Nb2LuYO8 (Cm, monoclinic) / r²SCAN / formation energy -3.35 eV/atom
CdCN2 (R-3m), +0.75% uniaxial strain along [11-20] / r²SCAN / energy relative to the unstrained cell 0.189 meV/atom / uniaxial stress, positive in tension 0.612 GPa
Ga2Ni2MgLa (P-3m1, trigonal), at p = 6 GPa / GGA-PBEsol / density of states within about 0.2 eV of the Fermi level 0.587 states/eV per atom
SnTi2Sr3O9 (P-3m1, trigonal) / HSE / formation energy -2.93 eV/atom
Sr2MgSe3 (Immm) / r²SCAN / highest zone-centre vibration of the computed cell 216.9 cm⁻¹
beta-HfBaP2O8, +1.5% biaxial strain parallel to (0001) / MACE-MPA-0 (machine-learned potential) / volume 16.0 Å³/atom
AuK2Cs3Sb2 (R-3m, rhombohedral), +1.2% biaxial strain parallel to (0001) / GGA-PBEsol / static dielectric constant 14.4
Ti3VC2As2 (P3m1) / r²SCAN / resistivity from phonons at 300 K (in the basal plane) 68.14 μΩ cm / resistivity from phonons at 300 K (along c) 67.37 μΩ cm / electron-phonon coupling constant λ 0.692 / electrons' mean free path at 300 K 2.775 nm
La2OTe2 (Ibam, orthorhombic) / GGA-PBEsol / lowest optical phonon at the zone centre (negative if imaginary) 63.85 cm⁻¹
PtCoSi2 (Pmc21, orthorhombic) / AM05 / formation energy -0.75 eV/atom
Ru (R-3m) / rMGGAC / density of states within about 0.2 eV of the Fermi level 0.873 states/eV per atom / mean Fermi velocity 5.477 10⁵ m/s
TiHfCr4 (F-43m) / MS-PBEl / formation energy 0.04 eV/atom